Computed values

Within HSE06 + spin-orbit coupling, Cu2CdSnSeS3 [Cm] is found to have a undoped Seebeck coefficient (600 K) of -529 μV/K and a undoped Seebeck coefficient (900 K) of -333 μV/K.
Within r2SCAN + spin-orbit coupling, orthorhombic CuLaSSrTe2 [Cmcm] (remark: The undoped crystal's own electrons and holes change the coefficient by 10 μV/K or more up to 10¹⁸ per cm³ at 900 K, and the second set's often at heavier doping and lower temperature too. Those values hang on the gap, and on giving electrons and holes the same relaxation time. r2SCAN usually makes a gap too narrow. HSE06 gives these bands a gap of 1.07 eV) is found to have a undoped conductivity over relaxation time (600 K) of 0.0011 ×10¹⁸ per Ω m s and a undoped conductivity over relaxation time (900 K) of 0.032 ×10¹⁸ per Ω m s.